LAK on r²SCAN geometries run on amorphous InGaZnO_x (In/Ga/Zn molar ratio 4/2/3), O atom (bonded to 1 In, 1 Ga and 1 Zn; to 2 In, 1 Ga and 1 Zn without the defect; 3.30 Å from the defect) at interstitial H (charge -1; as a hydroxyl; nearest metals In at 2.6 Å, In at 2.7 Å, In at 2.8 Å, In at 2.8 Å and Zn at 3.1 Å) (remark: such values missed their lab check; a learned potential made the glass; it may ionize in a larger cell; metals trap two of the electrons, and in HSE06 such forms are almost never as stable as charge +1; includes a lasting rearrangement of the glass) finished: ¹⁷O QCC (C_Q) = 4.35 MHz
RPBE//rev-vdW-DF2 run on the reaction Ru(C6H6)(chd)* → Ru(C6H6)* + chd* on Ru(0001) precovered with 1.3 chd per nm², 1.59 nm² cell, chd: 1,3-cyclohexadiene (remark: the search may have missed a lower arrangement of the layer; the clean surface's value is doubtful; only an estimate, as no saddle converged; it binds differently on the clean surface) finished: transition-state destabilisation relative to the clean surface, both energies referenced to the gas (positive = less stable) = 2.53 eV
scalar-relativistic ωB97M-V run on isolated neutral Ge–As atom pair, energies in the center-of-mass system, collision at zero impact parameter, lowest state found (remark: not checked against measurements) finished: distance of closest approach r_0 at E = 1 eV = 1.705 angstrom, distance of closest approach r_0 at E = 3 eV = 1.635 angstrom, distance of closest approach r_0 at E = 10 eV = 1.482 angstrom, distance of closest approach r_0 at E = 30 eV = 1.277 angstrom, distance of closest approach r_0 at E = 100 eV = 1.018 angstrom, distance of closest approach r_0 at E = 300 eV = 0.803 angstrom
ωB97M-V//ωB97X-D3(BJ) run on gaseous IrF3(NH2), name: amidotrifluoroiridium finished: ΔE_elec (doublet − quartet) = 0.25 eV